Simulation summary

The etch step (*O)2SiF2 + HF(g) + HF(g) → (*O)SiF3 + *OH + HF(g) (HF breaking the Si-O back bond, with a second HF as the proton's relay; once the site has reacted with 2 HF) on bare siloxane-reconstructed α-quartz SiO₂(0001) (A_cell = 1.44 nm²) was studied in rev-vdW-DF2//r2SCAN+rVV10 (remark: not checked against measurements; a better way to the gas may need less), where its energy required to desorb the volatile reaction product equals 0.32 eV.
gaseous Mo(CO)6 (name: hexacarbonylmolybdenum) was studied in G0W0@ωB97X-D3(BJ)//ωB97X-D3(BJ) (remark: not checked against measurements), where its BE of occupied level 1 (levels counted from the highest, degeneracies grouped) equals 8.3 eV, its BE of occupied level 2 (levels counted from the highest, degeneracies grouped) equals 13.9 eV, its BE of occupied level 3 (levels counted from the highest, degeneracies grouped) equals 15.5 eV, its BE of occupied level 4 (levels counted from the highest, degeneracies grouped) equals 15.8 eV, its BE of occupied level 5 (levels counted from the highest, degeneracies grouped) equals 16.1 eV and its BE of occupied level 6 (levels counted from the highest, degeneracies grouped) equals 16.5 eV.